Computed values

At the ωB97X-D3(BJ) level, the activated complex in the gas-phase protolytic reaction between BCl3 and CH3SH that yields BCl2SCH3 and HCl (singlet path) shows a modulus of the imaginary frequency ω‡ of 993 cm-1 and a Hirshfeld charge of the first reactant fragment of -0.22 e.

At the DFT (PBEsol) level, the band of the N-C stretch of CH2 bonded to C and N (mixed with the N-C stretch of CH3 bonded to N; the highest in wavenumber of 3 such; one mode per cell) at the reacting site before the step O-H* + O-Hf(NEtMe)3* → (O)2Hf(NEtMe)2* + HNEtMe (earlier: Hf(NEtMe)4 binds at O-H and loses NEtMe as HNEtMe) on amorphous SiO2 with 4.1 OH/nm² (1.5 nm² cell) (remark: one small patch, and a learned potential made the glass) shows a mean bond distance of the stretching bonds of 1.455 Å.

At the DFT (PBEsol) level, polar orthorhombic (Pca21) Hf0.5Zr0.5O2 with La on 9.38% of the cation sites and V on 9.38% of the cation sites (stress-free, one quasi-random Hf13Zr13La3V3O64 cell, single domain, axis 1 the long one and 3 along the polarization as counted from fluorite) (remark: not checked against measurements; the polar phase is strongly distorted; functionals disagree widely) shows a d33,f with in-plane substrate clamping, along c of -15.03 pm/V.

According to HSE06 (partly with r²SCAN force constants) + T-matrix and Boltzmann transport, an Au_i center in β-silicon nitride (P63/m) (charge +1, no free-carrier scattering, 1e20 defects/cm³) (remark: the same calculation in r2SCAN missed its lab check on dopants that give free carriers; the defect's scattering is probably a little low; this method makes the pure crystal's conductivity far too high) has a mean phonon-defect scattering rate τ⁻¹ at 2 THz from the force-constant perturbation VK alone of 0.57 ns⁻¹, a mean phonon-defect scattering rate τ⁻¹ at 3 THz from the force-constant perturbation VK alone of 12 ns⁻¹, a mean phonon-defect scattering rate τ⁻¹ at 4 THz from the force-constant perturbation VK alone of 7.6 ns⁻¹, a mean phonon-defect scattering rate τ⁻¹ at 6 THz from the force-constant perturbation VK alone of 22 ns⁻¹, a mean phonon-defect scattering rate τ⁻¹ at 8 THz from the force-constant perturbation VK alone of 18 ns⁻¹ and a mean phonon-defect scattering rate τ⁻¹ at 12 THz from the force-constant perturbation VK alone of 31 ns⁻¹.